a-Ta₀.₅₉Ge₀.₄₁O₂.₂₉₅ | r²SCAN+rVV10 (remark: a learned potential made the glass) | density: 6.013 g/cm³ | Young modulus: 71.036 GPa | mean coordination of the cations: 5.038 | mean nearest-neighbour bond distance: 1.884 angstrom | formation energy E_f: -2.524 eV per atom